Calculated properties

CuPt-ordered In2PAs, +3% (10-10) biaxial strain, out-of-plane dimension fixed | r2SCAN meta-GGA | mean distance to the nearest neighbour 2.626 Å | shortest distance from As to its first shell of neighbours 2.654 Å | longest distance from As to its first shell of neighbours 2.709 Å
TiO2, two-dimensional crystal | DFT (PBE) | mean distance to the nearest neighbour 1.980 Å | height between the outermost atoms 1.933 Å | lattice constant a 2.993 Å | mean distance from the O site to its 3 nearest neighbours 1.980 Å
Bi2CrS2Te2, two-dimensional crystal, strained +4.5% along both in-plane axes | DFT (PBE) | mean distance to the nearest neighbour 2.850 Å | height between the outermost atoms 9.620 Å | shortest distance from Bi to its first shell of neighbours 2.769 Å | longest distance from Bi to its first shell of neighbours 3.100 Å
BiZnCu6 (Pmm2), +2% (010) biaxial strain, out-of-plane dimension fixed | r2SCAN meta-GGA | mean distance to the nearest neighbour 2.561 Å | shortest distance from Cu to its first shell of neighbours 2.446 Å | longest distance from Cu to its first shell of neighbours 3.251 Å